Task: estimate the r2SCAN+rVV10 result for the Mg_Zn + Zn_Mg antisite pair in ordered CaMg0.5Zn0.5Bi2 (I-4m2, no. 119) (charge: 0).
Answer: formation energy of a pair of neighbouring anti-site defects 0.18 eV

Task: estimate the DFT (r2SCAN) result for the B_Fe + Fe_B antisite pair in FeB (Cmcm, no. 63) (charge: 0).
Answer: formation energy of a pair of neighbouring anti-site defects 4.44 eV

Task: estimate the DFT (r2SCAN) result for the Ge_Si + Si_Ge antisite pair in Ge7Si25 (P1, no. 1) (charge: 0).
Answer: formation energy of a pair of neighbouring anti-site defects -0.01 eV

Task: estimate the DFT (r2SCAN) result for the Cr_Zr + Zr_Cr antisite pair in Zr2Cr4Si5 (Ibam, no. 72) (charge: 0).
Answer: formation energy of a pair of neighbouring anti-site defects 1.39 eV

Q: What does DFT (r2SCAN) give for the S_Se + Se_S antisite pair in ordered ZnSe0.5S0.5 (P3m1, no. 156) (charge: 0)?
A: The formation energy of a pair of neighbouring anti-site defects is -0.07 eV.

Task: estimate the DFT (r2SCAN) result for the Cu_Mg + Mg_Cu antisite pair in Cu2MgSiS4 (Pmn21, no. 31) (charge: 0).
Answer: formation energy of a pair of neighbouring anti-site defects 0.35 eV

Q: What does DFT (r2SCAN) give for the Al_In + In_Al antisite pair in InAl2N3 (Cmc21, no. 36) (charge: 0)?
A: The formation energy of a pair of neighbouring anti-site defects is 0.90 eV.

Task: estimate the DFT (r2SCAN) result for the Ir_La + La_Ir antisite pair in KSbO3-type La3Ir3O11 (charge: 0).
Answer: formation energy of a pair of neighbouring anti-site defects 4.61 eV

Q: What does DFT (r2SCAN) give for Al and Ge on each other's sites in BaAlGe (P-6m2) (charge: 0)?
A: The formation energy of a pair of neighbouring anti-site defects is 0.55 eV.

Task: estimate the DFT (r2SCAN) result for the Au_Zn + Zn_Au antisite pair in AuZn3 (Pm-3n, no. 223) (charge: 0).
Answer: formation energy of a pair of neighbouring anti-site defects 0.39 eV

Task: estimate the DFT (r2SCAN) result for the Rh_Sn + Sn_Rh antisite pair in ZrRhSn (P-62c, no. 190) (charge: 0).
Answer: formation energy of a pair of neighbouring anti-site defects 2.09 eV

Task: estimate the DFT (r2SCAN) result for the Ba_Fe + Fe_Ba antisite pair in BaFe2P2 (I4/mmm, no. 139) (charge: 0) (remark: ends as another defect, in which an exchanged atom lies far from the site that it was given).
Answer: formation energy of a pair of neighbouring anti-site defects 5.98 eV

Q: What does DFT (r2SCAN) give for the Ba_Hf + Hf_Ba antisite pair in Ba2Hf7O16 (R-3, no. 148) (charge: 0)?
A: The formation energy of a pair of neighbouring anti-site defects is 3.49 eV.

Q: What does DFT (r2SCAN) give for the O_Te + Te_O antisite pair in Te2O5 (P21, no. 4) (charge: 0) (remark: ends as another defect, in which an exchanged atom lies far from the site that it was given)?
A: The formation energy of a pair of neighbouring anti-site defects is 6.73 eV.

Q: What does DFT (r2SCAN) give for the Cu_Ga + Ga_Cu antisite pair in Cu3Ga2(SeO3)6 (P21/c, no. 14) (charge: 0)?
A: The formation energy of a pair of neighbouring anti-site defects is 1.00 eV.

Q: What does DFT (r2SCAN) give for the Cr_Nb + Nb_Cr antisite pair in Nb3Cr3N (Fd-3m, no. 227) (charge: 0)?
A: The formation energy of a pair of neighbouring anti-site defects is 1.54 eV.

Q: What does DFT (r2SCAN) give for the Ge_Hf + Hf_Ge antisite pair in scheelite-type HfGeO4 (charge: 0)?
A: The formation energy of a pair of neighbouring anti-site defects is 2.85 eV.

Task: estimate the DFT (r2SCAN) result for Ti/V site exchange in TiV2O7 (Pa-3, no. 205) (charge: 0).
Answer: formation energy of a pair of neighbouring anti-site defects 1.33 eV

Q: What does r2SCAN+rVV10 give for Cd and Hg on each other's sites in HgCd2Se3 (Cc) (charge: 0)?
A: The formation energy of a pair of neighbouring anti-site defects is -0.01 eV.

Task: estimate the DFT (r2SCAN) result for La and S on each other's sites in α-LaS2 (P21/c) (charge: 0) (remark: ends as another defect, in which an exchanged atom lies far from the site that it was given).
Answer: formation energy of a pair of neighbouring anti-site defects 6.81 eV

Task: estimate the r2SCAN+rVV10 result for the Si_Te + Te_Si antisite pair in Y8SiTe3Se3 (R-3m, no. 166) (charge: 0).
Answer: formation energy of a pair of neighbouring anti-site defects 0.35 eV

Q: What does DFT (r2SCAN) give for the Co_Ru + Ru_Co antisite pair in CoRu (Pmma, no. 51) (charge: 0)?
A: The formation energy of a pair of neighbouring anti-site defects is -0.10 eV.

Task: estimate the DFT (r2SCAN) result for the Nb_Te + Te_Nb antisite pair in A15 Nb3Te (charge: 0).
Answer: formation energy of a pair of neighbouring anti-site defects 2.03 eV

Q: What does DFT (r2SCAN) give for Al and Zn on each other's sites in ZnAl2S4 (Fd-3m) (charge: 0)?
A: The formation energy of a pair of neighbouring anti-site defects is 0.96 eV.